{"formula": "Al2AsSb", "sg": "Pmc21", "xc": "HSE06 hybrid DFT", "theoretical Eg^dir [eV]": 1.542, "orientationally averaged effective hole mass (harmonic average) [m_e]": 0.272}